Computed values

| Crystal | Symmetry | Functional | Result |
|---|---|---|---|
| CrFe2Rh2 | C2/c | r2SCAN meta-GGA | electronic density of states at the Fermi level N(E$_{F}$) 0.65 per eV per atom |
| LaMgCoAl2 | P4/mmm | r2SCAN meta-GGA | wavelength of the dip in R(λ) 700 nm; R at the reflectance dip 46 % |